Computed values

When the reaction Cl(g) + H* → HCl(g) (abstraction by a radical) at a surface Sn atom next to Ge on H-covered Ge(001)-2×1 (2.56 nm² cell) is calculated with HSE06-D3(BJ)//r²SCAN+rVV10 with a ωB97M-V cluster correction (remark: not checked against measurements), the reaction energy (from the separated reactants to the separated products) is -1.69 eV, the reaction energy (from the separated reactants to the adsorbed products, before desorption) is -1.87 eV and the desorption energy of the gaseous product is 0.19 eV.